Relaxed structures from a DFT study of the reaction O-H* + Zr(NMe2)4 → O-Zr(NMe2)3* + HNMe2 (first ligand exchange) on hydroxylated hexagonal La2O3(0001), with 10.0 OH per nm²

They can include metastable forms and reference structures, such as a clean host or a free molecule. Learned potentials proposed many of the starting structures, and made any amorphous part.

A slab (C6H29La36N3O60Zr), relaxed in r2SCAN+rVV10 with the first 45 atoms held:
135
Lattice="11.7859 0 0 -5.893 10.2069 0 0 0 30" pbc="T T F"
O 1.963 1.134 6
O 5.892 1.134 6
O 9.82 1.134 6
O -0.001 4.536 6
O 3.927 4.536 6
O 7.856 4.536 6
O -1.966 7.938 6
O 1.963 7.938 6
O 5.892 7.938 6
La -0.001 2.267 6.603
La 3.928 2.267 6.603
La 7.856 2.267 6.603
La -1.965 5.67 6.603
La 1.963 5.67 6.603
La 5.892 5.67 6.603
La -3.93 9.072 6.603
La -0.001 9.072 6.603
La 3.928 9.072 6.603
O 3.926 0 8.106
O 7.855 0 8.106
O 11.784 0 8.106
O 1.962 3.402 8.106
O 5.891 3.402 8.106
O 9.82 3.402 8.106
O -0.002 6.805 8.106
O 3.926 6.805 8.106
O 7.855 6.805 8.106
La 1.96 1.131 9.585
La 5.888 1.131 9.585
La 9.817 1.131 9.585
La -0.005 4.533 9.585
La 3.924 4.533 9.585
La 7.853 4.533 9.585
La -1.969 7.936 9.585
La 1.96 7.936 9.585
La 5.888 7.936 9.585
O -0.004 2.265 10.241
O 3.924 2.265 10.241
O 7.853 2.265 10.241
O -1.968 5.668 10.241
O 1.96 5.668 10.241
O 5.889 5.668 10.241
O -3.933 9.07 10.241
O -0.004 9.07 10.241
O 3.924 9.07 10.241
O 5.875 1.039 12.014
O 1.897 1.172 12.044
O 9.884 1.187 12.027
O 5.899 7.938 11.951
O 3.978 4.562 12.093
O 7.782 4.573 12.092
O -1.926 7.883 12.126
O 1.934 7.891 12.142
O -0.003 4.566 12.273
La 3.914 2.219 12.683
La 7.848 2.214 12.677
La 5.877 5.791 12.736
La -3.977 9.093 12.747
La 0 9.061 12.665
La 3.998 9.117 12.726
La -0.01 2.241 12.797
La -2.067 5.635 12.752
La 2.053 5.633 12.764
O 5.874 2.743 14.216
O 5.968 9.913 14.21
O 2.523 3.205 14.346
O 9.192 3.226 14.335
O -4.05 7.185 14.314
O 4.065 7.257 14.258
O 8.165 0.176 14.368
O 3.602 0.131 14.454
H 5.861 3.622 14.673
O -0.01 8.61 15.001
O -1.71 5.839 15.148
O 5.838 5.173 15.225
O 1.705 5.819 15.172
O -0.082 2.396 15.332
La 1.942 1.333 15.731
La 5.886 0.741 15.78
La 9.66 1.393 15.825
La 8.042 4.664 15.824
La 5.888 7.795 15.763
La 2.162 8.038 15.793
La 3.682 4.6 15.913
La -2.087 8.006 15.893
La -0.023 4.632 16.158
O 7.447 2.421 16.712
O 4.18 2.253 16.755
O 4.348 9.448 16.808
O -4.119 9.414 16.899
O 3.942 6.638 17.161
O 7.851 6.621 17.254
O 1.459 9.761 17.278
O 1.809 3.547 17.391
O -1.907 3.627 17.394
O -0.107 7.032 17.468
H 4.156 2.216 17.717
H 7.5 2.226 17.655
H 3.987 9.242 17.678
O -1.218 9.67 17.657
H -4.225 9.081 17.795
H 3.501 6.956 17.972
H -1.974 10.026 18.13
H 7.865 6.585 18.215
H 1.964 3.484 18.336
H 9.611 3.523 18.31
H -0.494 6.747 18.312
Zr 0.544 8.952 18.865
H 8.506 1.053 19.038
H -2.765 8.159 19.069
H 1.242 5.797 19.301
N 2.235 7.645 19.378
H 2.986 5.663 19.574
H 7.551 2.397 19.731
C 2.089 6.268 19.805
H 3.49 9.292 19.789
C 7.892 1.353 19.894
H 4.305 7.719 19.888
N 6.789 0.442 20.069
C -2.396 7.897 20.065
N -0.978 8.095 20.138
C 3.353 8.248 20.084
H -2.695 6.849 20.263
H 8.553 1.389 20.776
H -2.951 8.51 20.8
H 1.93 6.178 20.893
H 5.621 1.9 21.065
C 5.983 0.865 21.195
H 3.216 8.244 21.179
H 5.114 0.216 21.306
C -0.495 7.744 21.459
H 0.572 7.973 21.556
H -0.624 6.672 21.685
H 6.546 0.848 22.142
H -1.018 8.302 22.254

A slab (C6H29La36N3O60Zr), relaxed in r2SCAN+rVV10 with the first 45 atoms held:
135
Lattice="11.7859 0 0 -5.893 10.2069 0 0 0 30" pbc="T T F"
O 1.963 1.134 6
O 5.892 1.134 6
O 9.82 1.134 6
O -0.001 4.536 6
O 3.927 4.536 6
O 7.856 4.536 6
O -1.966 7.938 6
O 1.963 7.938 6
O 5.892 7.938 6
La -0.001 2.267 6.603
La 3.928 2.267 6.603
La 7.856 2.267 6.603
La -1.965 5.67 6.603
La 1.963 5.67 6.603
La 5.892 5.67 6.603
La -3.93 9.072 6.603
La -0.001 9.072 6.603
La 3.928 9.072 6.603
O 3.926 0 8.106
O 7.855 0 8.106
O 11.784 0 8.106
O 1.962 3.402 8.106
O 5.891 3.402 8.106
O 9.82 3.402 8.106
O -0.002 6.805 8.106
O 3.926 6.805 8.106
O 7.855 6.805 8.106
La 1.96 1.131 9.585
La 5.888 1.131 9.585
La 9.817 1.131 9.585
La -0.005 4.533 9.585
La 3.924 4.533 9.585
La 7.853 4.533 9.585
La -1.969 7.936 9.585
La 1.96 7.936 9.585
La 5.888 7.936 9.585
O -0.004 2.265 10.241
O 3.924 2.265 10.241
O 7.853 2.265 10.241
O -1.968 5.668 10.241
O 1.96 5.668 10.241
O 5.889 5.668 10.241
O -3.933 9.07 10.241
O -0.004 9.07 10.241
O 3.924 9.07 10.241
O 5.893 1.036 12.006
O 9.878 1.162 12.042
O 5.901 7.95 11.962
O 1.894 1.176 12.058
O 4.011 4.567 12.074
O 7.79 4.578 12.095
O -1.958 7.899 12.148
O 1.901 7.875 12.136
O -0.006 4.573 12.251
La 3.938 2.219 12.689
La 7.856 2.223 12.663
La 2.073 5.621 12.748
La -0.015 9.065 12.68
La 3.953 9.073 12.729
La -0.009 2.263 12.757
La -2.062 5.626 12.773
La 5.887 5.799 12.754
La -3.989 9.103 12.765
O 5.94 2.733 14.235
O 9.271 3.226 14.278
O 4.055 7.164 14.274
O 5.715 9.872 14.293
O 8.116 0.102 14.384
O 3.653 0.264 14.431
O 2.655 3.266 14.363
O -4.101 7.339 14.372
H 5.894 3.626 14.672
O -0.058 8.668 15.038
O 1.679 5.844 15.102
O 0.115 2.388 15.238
O 5.925 5.148 15.225
O -1.792 5.804 15.165
La 9.876 1.289 15.608
La 5.923 0.77 15.77
La 2.122 1.434 15.818
La 5.844 7.86 15.787
La 2.045 7.988 15.841
La 8.076 4.515 15.913
La 3.729 4.707 15.875
La -2.108 7.964 15.992
La -0.016 4.622 16.138
O 7.637 2.177 16.728
O 4.344 2.399 16.768
O -4.189 9.407 16.815
O 4.043 9.566 17.024
O 3.873 6.68 17.207
O -1.795 3.465 17.304
O 7.85 6.563 17.278
O -0.06 6.818 17.271
O 1.891 3.603 17.362
O -1.229 9.724 17.552
H 7.86 1.965 17.665
H 4.369 2.377 17.73
H -4.263 9.255 17.763
O 1.433 9.406 17.786
H 0.122 1.12 17.962
H 0.481 9.349 18.013
H 3.7 7.042 18.097
H 9.728 3.203 18.19
H 7.801 6.567 18.238
H 0.041 7.096 18.185
H -1.799 10.138 18.203
H 2.023 3.56 18.312
Zr 3.297 9.775 18.838
C 0.238 1.112 19.05
H 6.171 0.709 19.247
H 1.266 0.764 19.282
H 0.191 2.164 19.387
H 6.331 2.468 19.391
N 8.156 1.385 19.512
N 11.015 0.289 19.653
C 6.727 1.498 19.75
H 8.417 3.459 19.885
H 1.947 6.257 19.906
N 3.265 7.923 19.861
H 4.468 6.185 20.045
H 5.345 7.729 20.042
H 1.17 7.848 19.984
H 9.88 2.459 20.078
C 8.799 2.475 20.221
C 2.046 7.28 20.308
C 4.432 7.236 20.381
H 6.487 1.451 20.825
C 11.183 0.257 21.091
H 8.611 2.44 21.307
H 2.002 7.203 21.406
H -5.543 9.991 21.38
H -0.607 1.265 21.539
H 4.445 7.219 21.482
H 4.486 9.891 21.564

A slab (C8H36La36N4O60Zr), relaxed in r2SCAN+rVV10 with the first 45 atoms held:
145
Lattice="11.7859 0 0 -5.893 10.2069 0 0 0 30" pbc="T T F"
O 1.963 1.134 6
O 5.891 1.134 6
O 9.82 1.134 6
O -0.001 4.536 6
O 3.927 4.536 6
O 7.856 4.536 6
O -1.966 7.938 6
O 1.963 7.938 6
O 5.891 7.938 6
La -0.001 2.267 6.603
La 3.928 2.267 6.603
La 7.856 2.267 6.603
La -1.965 5.67 6.603
La 1.963 5.67 6.603
La 5.892 5.67 6.603
La -3.93 9.072 6.603
La -0.001 9.072 6.603
La 3.928 9.072 6.603
O 3.926 0 8.106
O 7.855 0 8.106
O 11.784 0 8.106
O 1.962 3.402 8.106
O 5.891 3.402 8.106
O 9.82 3.402 8.106
O -0.002 6.805 8.106
O 3.926 6.805 8.106
O 7.855 6.805 8.106
La 1.96 1.131 9.585
La 5.888 1.131 9.585
La 9.817 1.131 9.585
La -0.005 4.533 9.585
La 3.924 4.533 9.585
La 7.853 4.533 9.585
La -1.969 7.936 9.585
La 1.96 7.936 9.585
La 5.888 7.936 9.585
O -0.004 2.265 10.241
O 3.924 2.265 10.241
O 7.853 2.265 10.241
O -1.968 5.668 10.241
O 1.96 5.668 10.241
O 5.889 5.668 10.241
O -3.933 9.07 10.241
O -0.004 9.07 10.241
O 3.924 9.07 10.241
O 5.889 1.034 12.015
O 1.889 1.172 12.043
O 5.887 7.939 11.971
O 9.889 1.165 12.052
O 3.987 4.582 12.087
O 7.791 4.578 12.081
O -1.932 7.882 12.131
O 1.934 7.891 12.134
O -0.013 4.571 12.238
La 3.919 2.223 12.668
La 7.858 2.222 12.669
La 5.891 5.782 12.734
La -0.005 9.057 12.657
La -0.002 2.262 12.783
La -2.066 5.628 12.775
La 2.042 5.627 12.752
La -3.973 9.097 12.758
La 3.977 9.095 12.76
O 5.887 2.794 14.161
O 2.545 3.243 14.299
O 9.194 3.241 14.321
O 4.05 7.244 14.348
O -4.04 7.255 14.338
O 5.918 9.882 14.265
O 3.635 0.204 14.41
O 8.13 0.202 14.433
H 5.886 3.659 14.646
O -0.013 8.672 15.004
O 1.701 5.832 15.133
O 5.889 5.185 15.22
O -1.731 5.818 15.17
O -0.012 2.422 15.289
La 5.906 0.797 15.692
La 2.005 1.39 15.726
La 5.903 7.844 15.748
La 9.751 1.411 15.768
La 3.705 4.657 15.839
La 8.05 4.609 15.894
La 2.037 7.977 15.934
La -2.032 7.964 15.954
La -0.001 4.668 16.248
O 4.243 2.341 16.61
O 7.526 2.315 16.72
O -4.083 9.46 16.927
O 4.162 9.459 16.889
O 7.816 6.635 17.244
O 0.029 6.917 17.233
O 3.882 6.64 17.271
O -1.84 3.537 17.352
O 1.893 3.562 17.368
H 7.164 2.183 17.643
H 4.316 2.329 17.571
O 1.291 9.725 17.628
O -1.258 9.832 17.608
H -4.204 9.146 17.829
H 4.166 9.123 17.79
H -2.17 10.056 17.833
H 2.133 10.121 17.887
H 9.554 3.332 18.206
H 3.871 6.576 18.231
H 7.885 6.634 18.203
H -0.045 7.29 18.151
H 2.079 3.449 18.304
H 5.696 3.889 18.854
H 2.849 1.209 18.956
H -1.926 6.42 19.202
N 6.466 1.956 19.333
H 8.012 3.412 19.293
H -2.473 8.121 19.275
H 2.914 8.387 19.257
H 4.484 2.682 19.369
Zr 0.006 9.94 19.429
C 5.51 3.022 19.529
H 8.545 1.728 19.595
C 7.748 2.452 19.787
C -1.839 7.372 19.762
N -0.469 7.831 19.833
C 2.842 0.886 20.006
H 0.291 5.857 20.016
H 1.98 0.199 20.126
H 3.893 9.612 20.115
C 3.015 8.939 20.198
N 4.081 0.278 20.382
C 0.304 6.832 20.539
N 1.805 9.646 20.493
H 2.596 1.783 20.604
H 5.533 3.428 20.555
H 1.341 7.145 20.641
H -2.267 7.186 20.761
H 7.76 2.676 20.866
H 3.279 8.199 20.975
H -0.092 6.642 21.552
C -1.857 10.06 21.764
C 1.831 10.191 21.831
H 6.848 0.618 22.012
H 8.611 0.615 22.006
H -2.734 9.424 21.97
H -0.973 9.462 22.019
H 3.995 0.7 22.47
H 1.836 9.404 22.605

A slab (C8H36La36N4O60Zr), relaxed in r2SCAN+rVV10 with the first 45 atoms held:
145
Lattice="11.7859 0 0 -5.893 10.2069 0 0 0 30" pbc="T T F"
O 1.963 1.134 6
O 5.891 1.134 6
O 9.82 1.134 6
O -0.001 4.536 6
O 3.927 4.536 6
O 7.856 4.536 6
O -1.966 7.938 6
O 1.963 7.938 6
O 5.891 7.938 6
La -0.001 2.267 6.603
La 3.928 2.267 6.603
La 7.856 2.267 6.603
La -1.965 5.67 6.603
La 1.963 5.67 6.603
La 5.892 5.67 6.603
La -3.93 9.072 6.603
La -0.001 9.072 6.603
La 3.928 9.072 6.603
O 3.926 0 8.106
O 7.855 0 8.106
O 11.784 0 8.106
O 1.962 3.402 8.106
O 5.891 3.402 8.106
O 9.82 3.402 8.106
O -0.002 6.805 8.106
O 3.926 6.805 8.106
O 7.855 6.805 8.106
La 1.96 1.131 9.585
La 5.888 1.131 9.585
La 9.817 1.131 9.585
La -0.005 4.533 9.585
La 3.924 4.533 9.585
La 7.853 4.533 9.585
La -1.969 7.936 9.585
La 1.96 7.936 9.585
La 5.888 7.936 9.585
O -0.004 2.265 10.241
O 3.924 2.265 10.241
O 7.853 2.265 10.241
O -1.968 5.668 10.241
O 1.96 5.668 10.241
O 5.889 5.668 10.241
O -3.933 9.07 10.241
O -0.004 9.07 10.241
O 3.924 9.07 10.241
O 5.888 1.031 12.013
O 1.891 1.171 12.042
O 5.887 7.942 11.971
O 9.887 1.168 12.052
O 3.989 4.578 12.085
O 7.789 4.579 12.08
O -1.93 7.878 12.129
O 1.934 7.892 12.136
O -0.014 4.577 12.241
La 3.921 2.22 12.666
La 7.854 2.222 12.669
La 5.889 5.785 12.733
La -0.006 9.055 12.662
La -0.002 2.267 12.773
La -2.07 5.628 12.783
La 2.047 5.627 12.756
La -3.968 9.093 12.756
La 3.976 9.096 12.756
O 5.882 2.777 14.174
O 2.542 3.239 14.293
O 9.185 3.253 14.318
O 4.06 7.245 14.335
O -4.037 7.252 14.338
O 5.93 9.895 14.271
O 3.628 0.176 14.407
O 8.126 0.202 14.424
H 5.887 3.653 14.642
O -0.018 8.669 15.016
O 1.716 5.824 15.135
O 5.886 5.168 15.211
O -1.733 5.827 15.192
O -0.022 2.437 15.271
La 5.909 0.789 15.706
La 1.979 1.368 15.694
La 5.899 7.837 15.744
La 9.752 1.41 15.754
La 3.707 4.628 15.846
La 8.047 4.602 15.901
La 2.045 7.974 15.94
La -2.032 7.968 15.967
La 0.007 4.669 16.246
O 4.204 2.294 16.599
O 7.54 2.308 16.72
O -4.077 9.469 16.94
O 4.172 9.46 16.883
O 7.769 6.635 17.24
O 0.084 6.919 17.245
O -1.828 3.53 17.347
O 3.899 6.631 17.256
O 1.887 3.544 17.372
H 4.218 2.264 17.562
O 1.298 9.74 17.611
H 7.214 2.161 17.657
O -1.272 9.848 17.672
H -4.225 9.134 17.83
H 4.163 9.131 17.787
H -2.175 10.142 17.85
H 2.14 10.142 17.853
H 9.583 3.312 18.205
H 3.897 6.578 18.217
H 7.788 6.598 18.2
H 0.021 7.296 18.16
H 2.051 3.417 18.31
H 5.804 3.835 18.48
H -2.389 7.942 18.832
H -1.779 6.307 19.152
H 2.751 8.31 19.183
N 6.532 2.011 19.322
H 4.577 2.79 19.267
C 5.617 3.13 19.323
H 8.117 3.427 19.303
Zr 0.009 10.001 19.465
C -1.841 7.335 19.559
H 8.589 1.745 19.7
C 7.803 2.496 19.82
N -0.535 7.894 19.818
H -3.125 9.594 19.781
H 3.863 9.463 19.983
C 2.948 8.85 20.115
H 5.687 3.738 20.24
H 0.247 5.989 20.326
H 2.222 0.96 20.394
H -2.467 7.278 20.467
N 1.808 9.639 20.488
C 2.923 0.122 20.574
N 4.292 0.572 20.619
C 0.128 7.002 20.752
H 7.766 2.766 20.889
H 3.204 8.095 20.878
H 1.111 7.38 21.021
H 3.724 2.404 21.537
H -3.294 9.853 21.515
C 4.421 1.557 21.669
H 5.431 1.968 21.702
H -0.45 6.878 21.683
C 1.962 10.156 21.829
H 8.759 0.571 21.938
H 6.998 0.567 22.111
H 2.037 9.345 22.572
H 4.2 1.125 22.659

A slab (C8H36La36N4O60Zr), relaxed in r2SCAN+rVV10 with the first 45 atoms held:
145
Lattice="11.7859 0 0 -5.893 10.2069 0 0 0 30" pbc="T T F"
O 1.963 1.134 6
O 5.891 1.134 6
O 9.82 1.134 6
O -0.001 4.536 6
O 3.927 4.536 6
O 7.856 4.536 6
O -1.966 7.938 6
O 1.963 7.938 6
O 5.891 7.938 6
La -0.001 2.267 6.603
La 3.928 2.267 6.603
La 7.856 2.267 6.603
La -1.965 5.67 6.603
La 1.963 5.67 6.603
La 5.892 5.67 6.603
La -3.93 9.072 6.603
La -0.001 9.072 6.603
La 3.928 9.072 6.603
O 3.926 0 8.106
O 7.855 0 8.106
O 11.784 0 8.106
O 1.962 3.402 8.106
O 5.891 3.402 8.106
O 9.82 3.402 8.106
O -0.002 6.805 8.106
O 3.926 6.805 8.106
O 7.855 6.805 8.106
La 1.96 1.131 9.585
La 5.888 1.131 9.585
La 9.817 1.131 9.585
La -0.005 4.533 9.585
La 3.924 4.533 9.585
La 7.853 4.533 9.585
La -1.969 7.936 9.585
La 1.96 7.936 9.585
La 5.888 7.936 9.585
O -0.004 2.265 10.241
O 3.924 2.265 10.241
O 7.853 2.265 10.241
O -1.968 5.668 10.241
O 1.96 5.668 10.241
O 5.889 5.668 10.241
O -3.933 9.07 10.241
O -0.004 9.07 10.241
O 3.924 9.07 10.241
O 5.899 1.067 12.041
O 1.892 1.171 12.049
O 9.887 1.16 12.023
O 5.889 7.915 11.951
O 3.973 4.572 12.095
O 7.816 4.559 12.102
O -1.933 7.923 12.1
O 1.897 7.904 12.092
O -0.01 4.531 12.328
La 3.902 2.229 12.71
La 7.9 2.221 12.687
La -2.059 5.679 12.748
La 2.035 5.666 12.724
La 5.902 5.761 12.705
La -0.013 9.084 12.653
La 3.963 9.083 12.731
La -3.994 9.097 12.75
La -0.01 2.188 12.856
O 5.782 9.837 14.119
O 5.909 2.864 14.191
O -4.012 7.156 14.209
O 3.974 7.152 14.305
O 8.137 0.232 14.401
O 3.72 0.303 14.409
O 9.356 3.159 14.373
O 2.586 3.225 14.463
H 5.879 3.726 14.68
O 0.017 8.688 15.018
O -1.681 5.849 15.117
O 1.59 5.885 15.055
O 5.898 5.252 15.236
O 0.117 2.218 15.459
La 5.956 0.81 15.635
La 5.924 7.768 15.661
La 9.815 1.258 15.842
La 8.084 4.645 15.805
La 3.671 4.838 15.769
La 2.053 8.016 15.938
La 2.252 1.372 16.009
La -0.028 4.535 15.984
La -1.984 7.996 15.992
O -4.149 9.291 16.508
O 4.416 9.311 16.784
O 6.966 2.703 16.873
O 4.189 2.836 17.239
O -3.731 6.61 17.239
O 1.75 10.158 17.246
H 5.171 2.814 17.301
O 9.78 3.448 17.268
O 3.608 6.725 17.343
O 0.026 6.849 17.289
O -1.487 10.104 17.271
H -4.082 9.213 17.467
H 7.421 2.329 17.633
O 1.936 4.157 17.594
H 4.129 8.968 17.637
H 5.787 4.796 17.827
H 1.724 5.003 18.015
H -0.206 0.972 18.142
H 4.415 0.276 18.16
H 9.732 3.45 18.228
H 3.734 6.255 18.192
H 7.909 6.553 18.187
H 0.013 6.955 18.246
H 1.44 10.152 18.157
H 0.183 2.698 18.402
N 1.769 1.375 18.826
C 0.349 1.691 18.779
C 5.744 5.198 18.842
H 5.872 6.294 18.763
H -4.697 9.535 19.009
Zr 3.19 3.117 19.23
H 6.129 2.548 19.265
H 6.642 4.822 19.373
H -2.999 9.895 19.439
C 1.875 0.076 19.465
N 4.518 4.856 19.519
H -0.121 1.627 19.774
H 1.91 5.951 19.787
H 6.345 0.905 19.911
C 5.887 1.896 20.106
H 0.256 5.365 20.119
N 4.458 1.799 20.299
H 1.555 0.101 20.52
N 1.815 3.993 20.546
C 1.307 5.338 20.466
C 4.577 5.483 20.833
H 4.649 6.583 20.759
H 6.398 2.303 20.993
H -1.361 10.142 21.321
H 3.701 5.232 21.427
H 5.466 5.151 21.395
H 1.324 5.848 21.443
C 4.192 0.976 21.457
H 0.052 3.299 21.5
H 1.441 2.21 21.588
C 1.149 3.263 21.598
H 3.129 0.943 21.692
H 4.714 1.364 22.346
H 1.393 3.664 22.595

A slab (C8H36La36N4O60Zr), relaxed in r2SCAN+rVV10 with the first 45 atoms held:
145
Lattice="11.7859 0 0 -5.893 10.2069 0 0 0 30" pbc="T T F"
O 1.963 1.134 6
O 5.892 1.134 6
O 9.82 1.134 6
O -0.001 4.536 6
O 3.927 4.536 6
O 7.856 4.536 6
O -1.966 7.938 6
O 1.963 7.938 6
O 5.892 7.938 6
La -0.001 2.267 6.603
La 3.928 2.267 6.603
La 7.856 2.267 6.603
La -1.965 5.67 6.603
La 1.963 5.67 6.603
La 5.892 5.67 6.603
La -3.93 9.072 6.603
La -0.001 9.072 6.603
La 3.928 9.072 6.603
O 3.926 0 8.106
O 7.855 0 8.106
O 11.784 0 8.106
O 1.962 3.402 8.106
O 5.891 3.402 8.106
O 9.82 3.402 8.106
O -0.002 6.805 8.106
O 3.926 6.805 8.106
O 7.855 6.805 8.106
La 1.96 1.131 9.585
La 5.888 1.131 9.585
La 9.817 1.131 9.585
La -0.005 4.533 9.585
La 3.924 4.533 9.585
La 7.853 4.533 9.585
La -1.969 7.936 9.585
La 1.96 7.936 9.585
La 5.888 7.936 9.585
O -0.004 2.265 10.241
O 3.924 2.265 10.241
O 7.853 2.265 10.241
O -1.968 5.668 10.241
O 1.96 5.668 10.241
O 5.889 5.668 10.241
O -3.933 9.07 10.241
O -0.004 9.07 10.241
O 3.924 9.07 10.241
O 5.886 1.047 12.009
O 1.894 1.171 12.029
O 9.884 1.17 12.047
O 5.885 7.932 11.959
O 3.984 4.569 12.092
O 7.791 4.575 12.083
O -1.921 7.885 12.136
O 1.927 7.903 12.135
O -0.007 4.56 12.249
La 3.913 2.213 12.67
La 7.857 2.223 12.676
La 2.047 5.639 12.745
La 5.885 5.78 12.73
La -3.979 9.096 12.744
La -0.003 9.075 12.667
La 3.985 9.098 12.748
La 0.002 2.242 12.796
La -2.059 5.629 12.762
O 5.876 2.788 14.203
O 5.934 9.902 14.185
O 2.514 3.211 14.312
O 9.209 3.246 14.335
O -4.04 7.219 14.322
O 4.051 7.179 14.277
O 3.627 0.191 14.391
O 8.103 0.244 14.415
H 5.894 3.66 14.676
O 0 8.702 15.027
O 1.697 5.828 15.127
O -1.699 5.837 15.153
O -0.026 2.385 15.343
O 5.898 5.186 15.254
La 5.915 0.815 15.744
La 2.006 1.353 15.738
La 5.879 7.798 15.728
La 9.722 1.395 15.785
La 3.693 4.645 15.815
La 8.079 4.647 15.877
La -2.062 8.01 15.895
La 2.058 7.986 15.914
La 0 4.65 16.208
O 4.117 9.328 16.611
O 4.229 2.353 16.663
O 7.542 2.348 16.759
O -4.239 9.425 16.872
O 3.872 6.575 17.263
O 7.903 6.668 17.3
O 0.061 6.9 17.299
O -1.875 3.648 17.418
O 1.879 3.551 17.387
O -1.299 9.743 17.464
H 4.137 2.348 17.62
H 4.006 9.284 17.589
H 7.608 2.154 17.723
H -4.145 8.969 17.714
O 1.385 9.704 17.702
H 0.456 9.428 17.857
H -1.974 10.094 18.047
H 3.9 6.729 18.21
H 0.135 7.278 18.185
H 11.499 0.469 18.252
H 2.021 3.553 18.337
H 9.588 3.556 18.318
H 7.943 6.581 18.256
H 10.118 1.472 18.751
H 5.485 1.276 18.977
C 10.779 0.657 19.067
H 5.8 3.017 19.09
H 5.675 8.258 19.107
N 4.122 9.674 19.397
C 5.99 2.043 19.575
N 7.408 1.755 19.655
H -1.296 7.801 19.817
Zr 2.069 9.907 19.849
H -0.423 1.035 19.922
C 4.983 8.624 19.888
H 7.989 3.757 20.012
H 0.741 6.235 20.123
H 4.398 7.77 20.239
N 0.716 8.354 20.224
H -1.037 9.506 20.193
C -0.703 8.494 20.441
C 8.071 2.752 20.468
H 2.287 6.994 20.522
H 5.508 2.08 20.567
H 9.136 2.527 20.582
C 1.204 7.072 20.674
H 5.602 8.96 20.735
H 7.648 2.827 21.482
H -0.982 8.298 21.49
H 10.317 0.635 21.713
H 1.015 6.905 21.747
N 2.504 10.005 21.921
C 9.598 0.369 22.489
H 0.675 9.231 22.608
C 1.594 9.671 22.996
H 9.39 1.281 23.074
H 4.204 9.873 23.177
H 7.212 0.351 23.591
H 2.042 8.952 23.702

A slab (C6H29La36N3O60Zr), relaxed in r2SCAN+rVV10 with the first 45 atoms held:
135
Lattice="11.7859 0 0 -5.893 10.2069 0 0 0 30" pbc="T T F"
O 1.963 1.134 6
O 5.892 1.134 6
O 9.82 1.134 6
O -0.001 4.536 6
O 3.927 4.536 6
O 7.856 4.536 6
O -1.966 7.938 6
O 1.963 7.938 6
O 5.892 7.938 6
La -0.001 2.267 6.603
La 3.928 2.267 6.603
La 7.856 2.267 6.603
La -1.965 5.67 6.603
La 1.963 5.67 6.603
La 5.892 5.67 6.603
La -3.93 9.072 6.603
La -0.001 9.072 6.603
La 3.928 9.072 6.603
O 3.926 0 8.106
O 7.855 0 8.106
O 11.784 0 8.106
O 1.962 3.402 8.106
O 5.891 3.402 8.106
O 9.82 3.402 8.106
O -0.002 6.805 8.106
O 3.926 6.805 8.106
O 7.855 6.805 8.106
La 1.96 1.131 9.585
La 5.888 1.131 9.585
La 9.817 1.131 9.585
La -0.005 4.533 9.585
La 3.924 4.533 9.585
La 7.853 4.533 9.585
La -1.969 7.936 9.585
La 1.96 7.936 9.585
La 5.888 7.936 9.585
O -0.004 2.265 10.241
O 3.924 2.265 10.241
O 7.853 2.265 10.241
O -1.968 5.668 10.241
O 1.96 5.668 10.241
O 5.889 5.668 10.241
O -3.933 9.07 10.241
O -0.004 9.07 10.241
O 3.924 9.07 10.241
O 5.886 1.042 12.024
O 1.893 1.153 12.039
O 9.895 1.191 12.043
O 5.884 7.926 11.971
O 3.991 4.575 12.071
O 7.79 4.584 12.083
O -1.943 7.883 12.132
O -0.001 4.572 12.235
O 1.912 7.885 12.15
La 3.908 2.227 12.657
La 7.86 2.224 12.668
La -2.048 5.628 12.748
La 5.885 5.773 12.728
La -0.015 9.064 12.673
La 3.963 9.112 12.75
La 0.017 2.267 12.785
La 2.059 5.614 12.783
La -3.985 9.085 12.756
O 5.886 2.853 14.151
O 2.489 3.253 14.236
O 9.208 3.259 14.324
O 4.008 7.312 14.345
O 5.866 9.87 14.264
O 3.627 0.113 14.382
O 8.165 0.231 14.394
O -4.058 7.213 14.361
H 5.891 3.725 14.633
O 0.004 8.701 15.032
O -1.684 5.861 15.132
O 1.729 5.796 15.174
O -0.033 2.416 15.298
O 5.859 5.201 15.251
La 5.804 0.884 15.699
La 2.022 1.361 15.736
La 9.752 1.395 15.723
La 5.854 7.819 15.739
La 8.072 4.688 15.83
La 3.718 4.453 15.928
La 2.043 7.947 15.895
La -2.055 8.007 15.906
La 0.002 4.643 16.218
O 4.085 2.167 16.572
O 7.483 2.394 16.695
O -4.216 9.409 16.845
O 4.025 9.466 16.974
O 3.898 6.597 17.255
O 7.943 6.638 17.306
O -0.008 6.925 17.282
O -1.914 3.595 17.377
O 1.802 3.572 17.419
O 1.317 9.835 17.609
H 4.063 0.431 17.693
H 7.562 2.35 17.653
H -4.061 9.097 17.742
O -1.32 9.805 17.682
H 2.268 9.978 17.739
H 4.197 9.047 17.823
H 2.271 3.232 18.185
H 3.845 6.543 18.214
H -0.034 7.19 18.215
H 9.716 3.47 18.317
H -3.782 6.549 18.261
H 9.106 1.065 18.895
H 2.858 1.563 19.289
H 4.812 3.173 19.331
Zr 0.07 9.845 19.323
H -2.391 7.982 19.619
H -1.686 6.361 19.691
C 8.918 1.025 19.972
H 3.052 0.018 20.13
C 3.36 1.068 20.143
N 4.795 1.192 20.081
N -0.352 7.952 20.106
C 5.202 2.575 20.175
H 6.293 2.652 20.164
C -1.671 7.36 20.16
N 7.708 0.312 20.267
H 8.889 2.068 20.342
H 0.72 6.135 20.316
H 9.804 0.561 20.435
C 0.629 7.128 20.785
H 1.614 7.602 20.753
H 2.95 1.516 21.061
H 4.841 3.045 21.104
H -2.032 7.245 21.193
C 7.48 0.257 21.7
H 0.369 6.966 21.843
H 0.659 9.924 21.93
H 7.384 1.259 22.147
H 2.402 9.939 22.222
